DFT results

With rev-vdW-DF2, we obtain for the band of the rock of CH3 bonded to Si (the 3rd highest in wavenumber of 3 such; one mode per cell) at the reacting site after the step SiMe3(NMe2) → SiMe3* + NMe2* on adsorbate-free Al(111) (computational cell 1.1 nm² in area) (remark: not checked against measurements; the product may have lower forms) an infrared band strength per cell for out-of-plane polarisation of 0.0 km/mol.
With r2SCAN ΔSCF, we obtain for a Zn atom (neighbours O at 1.91, 1.96 and 2.02 Å; H at 1.67 Å; nearest metal Zn at 2.88 Å; 1.67 Å from the defect) at an O vacancy with one H 2.4 Å away (charge -1; as H on metal; the missing O was bonded to 2 In, 1 Ga and 1 Zn; the metals nearest to the vacant site are In at 1.7 Å, Ga at 1.9 Å, Zn at 2.3 Å, In at 2.6 Å and Zn at 3.4 Å) in a-InGaZnO (In:Ga:Zn = 1:3:6) (remark: not checked against measurements; a learned potential made the glass; it may ionize in a larger cell; metals trap two of the electrons, and in HSE06 such forms are almost never as stable as charge +1; without the cell's charged background, about 0.2 eV higher per unit of positive charge) a zinc 2p core-level binding energy minus its mean value in the film without defects of -0.18 eV.
Calculations on the Mn_Ru-N_i pair in Ru in #194 (cell with 96 lattice sites, defect–defect distance 3.35 Å, 3 bridging host atoms, N 6-fold coordinated to Ru) with DFT-r2SCAN yield a shortest N-Ru interatomic distance of 2.00 Å.
Calculations on the complex formed by an Y substitutional on Al and a Zn substitutional on Al in alpha-Al2O3 in #167 (charge +1, spin 1, about C1 symmetry, nucleus: Al with 6 O at 1.83 to 2.01 Å, 1.89 Å from the atom with the most spin) with DD-PBE0 on HSE06 geometries yield a ²⁷Al CQ of -2.96 MHz and a site spin magnetisation (Voronoi-cell integration) of -0.009 electrons.
Calculations on C substituting for Si at the coincidence interface of tetragonal MoSi2(110) with Ta-terminated WC-type TaN(0001) (one solute atom per 0.71 nm², matched at 4:9 surface cells, rotated by 0.1°, TaN strained by 2.8% and 2.5%) with DFT-r2SCAN (remark: not checked against measurements; an idealized interface, with no sites tried inside the TaN; the host has moments that may be an artifact; the conductor would break within itself first) yield an EFS^seg, bulk MoSi2 substitutional site to MoSi2 fracture surface (negative if bound) of -1.58 eV.
With HSE06 on r2SCAN geometries, we obtain for an In atom (bonded to 6 O; 2.63 Å from the defect) at interstitial H (charge +1; as a hydroxyl; nearest metals Ga at 2.3 Å, In at 2.4 Å, In at 2.6 Å, Ga at 2.7 Å and In at 2.9 Å) in a-In-Ga-O (cation ratio In:Ga = 1:2) (remark: such values missed their lab check, which had only other elements; a learned potential made the glass) a ¹¹⁵In quadrupolar coupling constant C_Q of -149 MHz.
Calculations on INT1 for F⁻-mediated Si–O bond cleavage in Si(OH)F2–OSiH3 (SiO2 cluster model) in water (4 further explicit waters, etchant at 1 mol/L, associative path; at this point: adduct) with ωB97M-V/SMD//B3LYP-D4 yield a WBI of the Si–O bond to the leaving group of 0.67, an IAO charge on the central Si atom of 1.98 e and an IAO partial charge of the leaving oxygen atom of -1.03 e.
With r2SCAN+rVV10, we obtain for a bilayer of HfSSe (S-Hf-Se from the bottom) on HfSSe (Se-Hf-S from the bottom) in AcB BaC stacking (stacking order: bottom → top, anions: uppercase) (remark: not checked against measurements) a relative energy with respect to AcB CbA stacking of 54.32 meV per unit cell and a distance from the top atomic plane of the lower layer to the bottom atomic plane of the upper layer of 3.604 Å.
Calculations on an O atom (bonded to 3 Ga; 3.59 Å from the defect) at interstitial H (charge +1; as a hydroxyl; nearest metals Ga at 2.3 Å, Ga at 2.6 Å, Ga at 2.7 Å, Ga at 2.7 Å and Ga at 2.9 Å) in amorphous form of Ga2O3 with DFT-r2SCAN (remark: such values missed their lab check; a learned potential made the glass) yield a ¹⁷O quadrupolar coupling constant C_Q of 5.93 MHz and an electric field gradient asymmetry parameter of 0.21.
With LAK on r2SCAN geometries, we obtain for a Ga atom (bonded to 4 O; 3.57 Å from the defect) at an O vacancy (charge 0; the missing O was bonded to 3 Ga; nearest metals Ga at 1.5 Å, Ga at 1.6 Å, Ga at 2.6 Å, Ga at 3.5 Å and Zn at 3.5 Å) in a-InGaZnO (In:Ga:Zn = 1:4:1) (remark: such values missed their lab check; a learned potential made the glass; the sign means little, as η is near 1) a ⁷¹Ga quadrupole coupling C_Q (eQV_zz/h) of -13.2 MHz.
Calculations on polar orthorhombic (Pca21) ZrO2 ((011) film, biaxial strain ε = +2%, uniform switching, spacer layer becoming polar and polar layer becoming spacer) with DFT (LDA) (remark: the same calculation in r2SCAN+rVV10 missed its lab check; real films switch at far lower fields) yield an Ec,int from the path's maximum slope, forward direction of 10.7 MV/cm and a theoretical intrinsic coercivity from the steepest slope of the polarization-reversal path, backward of 10.6 MV/cm.
With HISS, we obtain for an O vacancy with added H and OH near the interface of SiO2 on Si(001) (model 3) (0.4 Å into the amorphous SiO2 from interface 1) (remark: one site in one model; a lower structure may be missing; its depth differs with its charge; not checked against measurements) a passivation reaction energy (negative if exothermic) exchanging atoms with H2 molecules and O2 molecules at a Fermi level at mid-gap of Si of -4.15 eV and a passivation reaction energy (negative if exothermic) from H2O (Fermi level at mid-gap of Si) of -1.40 eV.
Calculations on the aqueous InF2(H2O)-OIn(OH)2(H2O) + OH⁻ reaction (In–O cleavage, In2O3 cluster model) (extra explicit H2O: 3, etchant: 1 mol/L, reaction type: hydrolysis) with r2SCAN-D4/SMD//B3LYP-D4 (remark: this method missed its lab check; the metal has fewer neighbors than in many solids, so may react far more easily than its film; the metal may hold too few waters; ωB97M-V's barriers on metals are below measured ones; forms with a further bridge, which can be much lower, were left out) yield a Δ‡G at 25 °C (greatest increase from the reactants or any preceding local minimum) of 29.2 kJ/mol and a log10 of the reaction rate per bond in 1/s from the Eyring equation at 25 °C with 1 M etchant of 7.7.
Calculations on the complex formed by a B substitutional on Mg and an O vacancy in MgO (charge 0, spin 1/2, about Cs symmetry, nucleus: O with 5 Mg at 1.96 to 2.05 Å, 2.81 Å from the atom with the most spin, mean of 2 alike) with DFT-HSE06 yield an isotropic ¹⁷O hyperfine constant A_iso of -27.3 MHz, an axial component of the ¹⁷O hyperfine tensor, (A∥ − A_iso)/2 of -4.50 MHz, a CQ(¹⁷O) of 1.66 MHz, an asymmetry parameter η of 0.10, a site spin magnetisation (Voronoi-cell integration) of 0.036 electrons and an integrated s spin density inside the atomic PAW sphere of 0.003 electrons.
Calculations on wurtzite-structure AlN containing 12.5 at.% beryllium and 12.5 at.% hafnium relative to total cations (fully relaxed, one Al36Be6Hf6N48 SQS, lowest unconstrained polarization switching pathway found for 48 f.u.) with DFT-PBEsol (remark: not checked against measurements) yield a ferroelectric switching barrier of 60.2 meV per formula unit.
With r2SCAN+rVV10, we obtain for an F atom (bonded to C; F-C 1.30 Å; one of 2 alike) of intact adsorbed hexafluorobutadiene on clean AlN(10-10) (adsorbed at an areal density of 1.08/nm²) (remark: at best metastable, as a reacted form is lower) a height along the surface normal, measured from the adsorbate-free slab's topmost heavy atom of 4.2 Å.
With HSE06 on r2SCAN+rVV10 geometries, we obtain for HfO2 (polar orthorhombic, Pca2_1) co-doped with Al on 3.12% and Y on 3.12% of cation sites, with charge-compensating vacancies on 1.56% of the O sublattice (fully relaxed at zero stress, one Hf30AlYO63 special quasirandom structure, uniform switching path that exchanges the polar and spacer layers) (remark: not checked against measurements; may be too low, as this method's own top may lie elsewhere; another path to the same state is lower) a ferroelectric switching barrier of 44.4 meV per formula unit.
Calculations on the reaction Ni(iPr-dad)2* + O* → Ni(iPr-dad)* + CH3CH(CH3)NCH(O)CHNCH(CH3)CH3* on Ni(111) (iPr-dad: 1,4-diisopropyl-1,4-diazabutadiene) with rev-vdW-DF2 (remark: this method puts whole depositions too far uphill) yield a reaction energy for separately adsorbed reactants and products of 0.36 eV.
With HISS, we obtain for Sb_Ge at a Ge dangling bond with two Ge and one O back-bonds near the Ge(001)/Al2O3 interface (depth 0.8 Å in the Ge, upper (001) face against Al2O3, interface 1) (remark: one site in one model; shallow levels aren't counted) a stable defect charge at EF − EV = 0, with EV that of Ge of 0.00 e and a q at EF = E_CBM of Ge of -1 e.
With RPBE//rev-vdW-DF2, we obtain for O* adlayer on Al/Cu-terminated θ-CuAl2(101) (slab area 1.41 × 10⁻¹⁴ cm² per cell) (remark: not checked against measurements; the surface itself rearranges; at best metastable in rev-vdW-DF2; may be far too high, as forms that rebuild the surface were set aside; the thin slab's top layer has slid) a mean reaction energy per adsorbate for forming the adlayer from O2(g), at 14.9 nm⁻² of -3.70 eV.
Calculations on a surface Zn atom (bonded to 4 O; 2.6 Å below the adsorbate-free surface's top heavy atom) beside the adsorbed product of the step O-H* + O-AlEt2* → (O)2AlEt* + C2H6 (earlier: AlEt3 monomer binds at O-H and loses Et as C2H6) on amorphous InGaZnO4 with 6.9 OH per nm² (coverage 0.86 per nm²) with HSE06 ΔSCF on r2SCAN+rVV10 geometries (remark: its lab check passed, but had no case like this; one small patch, and a learned potential made the glass; the surface is metastable, as it has a lower form; its calibration, in a metal, may not carry over; the product may have lower forms) yield a Zn 2p3/2 core-level binding energy (CLBE, from the surface's pre-adsorption vacuum level, aligned to one measured peak) of 1026.08 eV.
With HSE06 on r2SCAN+rVV10 geometries, we obtain for HfO2 (polar orthorhombic Pca2₁) doped with Er on 6.25% of the cation sublattice and charge-balanced by vacancies on 1.56% of O sites ((111) film, in-plane biaxial strain 0%, a single quasi-random Hf30Er2O63 configuration, best (lowest) unconstrained path found for reversing P in 32 f.u.) (remark: 4f levels left out) a computed band gap (at the transition state) of 5.54 eV.
With DFT-r2SCAN, we obtain for the complex formed by a Sc substitutional on Hf and an O vacancy in monoclinic HfO2 in #14 (charge +1, on the O site with 3 Hf at 2.04 to 2.14 Å, atom: Sc with 6 O at 2.05 to 2.24 Å, part of the defect) a ground-state Bader charge of Sc of 2.08 e.
Calculations on a Ti interstitial defect in Al7BN8 in #8 (ordered alloy, under the most favorable growth conditions for the defect, Δμ_Ti = -1.89 eV relative to the elemental phase) with r2SCAN with HSE06 band edges (remark: a lower state may be missing; the guest may have taken a host atom's site; the host itself is unstable; the chemical potentials are unsure; not checked against measurements) yield a formation energy at the VBM for charge state +2 of -1.96 eV, a formation energy at the VBM for charge state +1 of 1.22 eV and a formation energy with the Fermi level at midgap of 3.13 eV.
Calculations on a Ni substitutional on Hf in zircon-type HfSiO4 (minimum-energy configuration at every charge state) with DFT-HSE06 (remark: the supercell may bias an open shell's anisotropy; not checked against measurements) yield a ∂E^f/∂ε_biax, (001) plane, tensile ε > 0, q = -2, EF = VBM of 25 meV/%, a lowest slope of formation energy vs. tensile strain among defect orientations, uniaxial stress along [100], charge -2, Fermi level at the valence band maximum of 10 meV/% and a maximum strain derivative of the defect formation energy over orientations, uniaxial tension along [100], charge state -2, Fermi level at the VBM of 14 meV/%.
Calculations on a Ga atom (with a share of the trapped electrons; neighbours O at 1.85, 1.92 and 1.97 Å; nearest metal Ga at 2.37 Å; 1.68 Å from the defect) at an O vacancy (charge 0; the missing O was bonded to 3 Ga; nearest metals Ga at 1.6 Å, Ga at 1.7 Å, Zn at 3.4 Å, Zn at 3.4 Å and Ga at 3.5 Å) in a-Ga-Zn-O (cation ratio Ga:Zn = 2:1) with DFT-r2SCAN (remark: not checked against measurements; a learned potential made the glass; includes a lasting rearrangement of the glass; with the core hole its sign may differ) yield an initial-state ΔBE(Ga 1s) vs. the Ga mean in the defect-free film of 0.18 eV and a ΔEB(Ga 1s, initial state) with respect to the same site in the defect-free cell of -0.16 eV.
With DFT-r2SCAN, we obtain for polar orthorhombic (Pca21) ZrO2 with Si on 3.12% of the cation sites and Ce on 3.12% of the cation sites (stress-free, one quasi-random Zr30SiCeO64 cell, uniform polarization reversal with the polar and spacer layers swapping roles) (remark: not checked against measurements) a ferroelectric switching barrier of 10.3 meV per formula unit, an energy of the switched state referenced to the as-built state, dopants staying on the same sites of -0.1 meV per formula unit and a ½ΔP on switching, c-axis component of 43.6 μC/cm2.
Calculations on a Pb substitutional on Zn in zinc-blende ZnS (charge state 0) with DFT-r2SCAN yield a S Bader charge (mean of 4 atoms, 2.7 Å from defect centre) of -0.96 e, a Zn Bader charge (mean of 11 atoms, 3.9 Å from defect centre) of 0.94 e, a S Bader charge (mean of 4 atoms, 4.5 Å from defect centre) of -0.94 e and a Bader partial charge q on one zinc atom lying 5.4 Å from the defect center of 0.94 e.
With r2SCAN on r2SCAN+rVV10 geometries, we obtain for an O atom (bonded to Ru, and to Ti of the surface; one of 2 alike) of intact adsorbed RuO4 on clean anatase-TiO2(101) slab (adsorbed at an areal density of 0.86/nm²) (remark: less sure, as electrons probably drifted into a level that the hole pulls down) a final-state Bader charge of O, including the core-hole charge of -0.47 e and a screening electrons gained by the adsorbate with the core hole (Bader count, which overstates charge transfer) of 0.48.
Calculations on the complex formed by a Mg substitutional on Zn and an O vacancy in ZnO (total magnetic moment 0 μB for q = +2 and 1 μB for q = +1) with DFT-r2SCAN (remark: one charge is never the lowest (negative U); the pair isn't bound at some charges; such values missed their lab check) yield a Franck–Condon shift dFC in charge state +2, from the geometry of charge state +1 of 1.20 eV, a Huang–Rhys S of the final charge state +2 after a vertical transition at the geometry of charge state +1 of 63, an effective phonon frequency ħΩ for charge state +2 in the +2/+1 configuration coordinate diagram of 17 meV and an effective phonon frequency ħΩ for charge state +1 in the +2/+1 configuration coordinate diagram of 14 meV.
With HSE06-D3(BJ)//r2SCAN+rVV10, we obtain for the etch step *GaF + HF(g) → *GaF-F + H (on 1 P) (HF splitting its H-F bond; once the site has reacted with 1 HF) on clean GaP(110) (periodic surface cell, 1.25 nm² in area) (remark: not checked against measurements) a ΔE_ads before reaction (negative if bound) of -0.95 eV.
Calculations on one W atom adsorbed on θ-TaN(0001) with NH occupying every site of the next N layer with r2SCAN+rVV10 (remark: this method missed its lab check on barriers; the adatom is metastable, as it's lower once it enters or rearranges the surface; it may sink or react before it hops; it has partly or wholly broken a bond of the surface; the slab's magnetism may be an artefact; an idealized termination) yield a surface migration energy by the hopping mechanism, easiest direction of 2.093 eV.